compound & symmetry & system & functional & result \\
\hline
molybdenite (MoS$_{2}$) & #194 & Bi substituting for S, 1 in 16 & PBE+D3(BJ) & lattice parameter a 3.157 angstrom; cell length c 12.44 angstrom; average distance from the dopant site to its 3 nearest neighbors 2.869 angstrom; volume change per atom 3.687 % \\
CsCl-type ZnLa & #221 & Al substituting for Zn, 1 in 16 & DFT-PBE & lattice parameter a 3.765 angstrom; average distance from the dopant site to its 8 nearest neighbors 3.269 angstrom; volume change per atom 0.164 % \\
Cd$_{2}$SeTe & #156 & - & DFT (LDA) & lattice parameter a 4.376 angstrom; cell length c 7.169 angstrom; mass density 6.026 g/cm^3; average nearest-neighbor distance ⟨d$_{NN}$⟩ 2.642 angstrom; closest atom–atom distance 2.598 angstrom \\
GaIn$_{2}$Sb$_{3}$ & #6 & Te substituting for Sb (site 2 of 6), 1 in 12 & DFT-r2SCAN & lattice parameter a 7.913 angstrom; lattice constant b 4.562 angstrom; cell length c 11.16 angstrom; average distance from the dopant site to its 4 nearest neighbors 2.908 angstrom; volume change per atom 1.486 % \\